First-principles data

At the r²SCAN level, CsAcCdTe₃ (Cmcm, #63) shows a density of 5.51 g cm⁻³, a formation energy ΔE_cp relative to the most competing phases of -12 meV per atom and a cohesive energy of the solid of 3.41 eV atom⁻¹. Experiment gives Sm2O3 (C2/m) a density of 7.43 g/cm³ (monoclinic). According to PBE, B-type samarium oxide has a density of 7.59 g cm⁻³ and a formation energy ΔE_cp relative to the most competing phases of 32 meV per atom. In the lab, SnBr2 (Pnma) shows a density of 4.923 g/cm³ and a cohesive energy of 2.71 eV per atom (heats of formation). At the r2SCAN+rVV10 level, SnBr2 (C2221) shows a density of 4.58 g cm⁻³, a formation energy ΔE_cp relative to the most competing phases of 47 meV per atom and a cohesive energy of the solid of 2.93 eV atom⁻¹. At the r2SCAN+U level, Y2FeCrO6 (P21/c) shows a density of 5.70 g cm⁻³ and a formation energy ΔE_cp relative to the most competing phases of 6 meV per atom. According to r²SCAN, TmTi₃Bi₄ (Fmmm, #69) has a density of 10.22 g cm⁻³, a formation energy ΔE_cp relative to the most competing phases of -7 meV per atom and an electronic density of states at the Fermi level N(E_F) of 0.38 per eV per atom. When LaSI (orthorhombic, Pbca) is measured, the density is 5.18 g/cm³ (X-ray density). At the PBE level, lanthanum sulfide iodide (Cmcm, #63) shows a density of 3.54 g cm⁻³ and a cohesive energy of the solid of 4.79 eV atom⁻¹. As measured, Rh2O3 (I, corundum, R-3c) has a density of 8.02 g/cm³ (298 K, X-ray density). At the r²SCAN level, rhodium(III) oxide (R3̄m, #166) shows a density of 7.60 g cm⁻³, a formation energy ΔE_cp relative to the most competing phases of 252 meV per atom and a cohesive energy of the solid of 4.52 eV atom⁻¹. According to r²SCAN, Ba₂GaTaO₆ (Fm3̄m, #225) has a density of 7.88 g cm⁻³, a formation energy ΔE_cp relative to the most competing phases of -13 meV per atom and a cohesive energy of the solid of 6.20 eV atom⁻¹. According to r2SCAN+U+rVV10, K₂CuMnBr₆ (P2₁/c, #14) has a density of 4.06 g cm⁻³ and a formation energy ΔE_cp relative to the most competing phases of 25 meV per atom. According to r²SCAN, CaB₂C₂ (I4/mcm, #140) has a density of 2.68 g cm⁻³, a formation energy ΔE_cp relative to the most competing phases of 11 meV per atom and a cohesive energy of the solid of 6.36 eV atom⁻¹. At the r²SCAN level, TbPd₃Ge₄ (C2/m, #12) shows a density of 8.89 g cm⁻³, a formation energy ΔE_cp relative to the most competing phases of 115 meV per atom and an electronic density of states at the Fermi level N(E_F) of 0.43 per eV per atom. At the r²SCAN level, BaSn(BO₃)₂ (P6₃/m, #176) shows a density of 4.81 g cm⁻³, a formation energy ΔE_cp relative to the most competing phases of -24 meV per atom and a cohesive energy of the solid of 6.08 eV atom⁻¹. Experiment gives Li2O (Fm-3m) a density of 2.013 g/cm³ (given as specific gravity) and a cohesive energy of 4.01 eV per atom (heats of formation). At the r²SCAN level, lithium oxide (P4/nmm, #129) shows a density of 2.08 g cm⁻³, a formation energy ΔE_cp relative to the most competing phases of 68 meV per atom and a cohesive energy of the solid of 3.91 eV atom⁻¹. According to r2SCAN+rVV10, Hg2GeO4 (Fddd) has a density of 8.90 g cm⁻³, a formation energy ΔE_cp relative to the most competing phases of 18 meV per atom and a cohesive energy of the solid of 3.47 eV atom⁻¹. According to PBE, Rb₃VSe₄ (I4̄3m, #217) has a density of 3.55 g cm⁻³, a formation energy ΔE_cp relative to the most competing phases of -90 meV per atom and a cohesive energy of the solid of 3.30 eV atom⁻¹. At the PBE level, KBaMoF₆ (Cmcm, #63) shows a density of 3.89 g cm⁻³, a formation energy ΔE_cp relative to the most competing phases of 125 meV per atom and a cohesive energy of the solid of 4.65 eV atom⁻¹. According to PBE, actinium phosphide (Fm3̄m, #225) has a density of 6.87 g cm⁻³, a formation energy ΔE_cp relative to the most competing phases of -700 meV per atom and a cohesive energy of the solid of 5.07 eV atom⁻¹. According to r²SCAN, CoWN₂ (P6₃/mmc, #194) has a density of 11.65 g cm⁻³, a formation energy ΔE_cp relative to the most competing phases of 0 meV per atom, a cohesive energy of the solid of 5.92 eV atom⁻¹ and an electronic density of states at the Fermi level N(E_F) of 0.02 per eV per atom. At the PBE level, Pb2Al3I13 (R32) shows a density of 2.34 g cm⁻³, a formation energy ΔE_cp relative to the most competing phases of -7 meV per atom and a cohesive energy of the solid of 2.53 eV atom⁻¹. At the r²SCAN level, Na₂MgSnGe₄ (I4̄2d, #122) shows a density of 4.20 g cm⁻³, a formation energy ΔE_cp relative to the most competing phases of 38 meV per atom and a cohesive energy of the solid of 2.98 eV atom⁻¹. According to r2SCAN+rVV10, TaMoSe4 (Pm) has a density of 7.70 g cm⁻³, a formation energy ΔE_cp relative to the most competing phases of -4 meV per atom, a cohesive energy of the solid of 5.04 eV atom⁻¹ and an electronic density of states at the Fermi level N(E_F) of 0.06 per eV per atom. At the r²SCAN level, BeCN2 (Pbcm) shows a density of 2.19 g cm⁻³ and a cohesive energy of the solid of 5.84 eV atom⁻¹. At the r2SCAN+rVV10 level, Rb₂GeI₂Cl₄ (I4/mmm, #139) shows a density of 3.77 g cm⁻³ and a cohesive energy of the solid of 2.94 eV atom⁻¹. At the r²SCAN level, Ni₇Se₆ (P6̄2m, #189) shows a density of 7.26 g cm⁻³, a formation energy ΔE_cp relative to the most competing phases of 128 meV per atom, a cohesive energy of the solid of 3.87 eV atom⁻¹ and an electronic density of states at the Fermi level N(E_F) of 0.21 per eV per atom.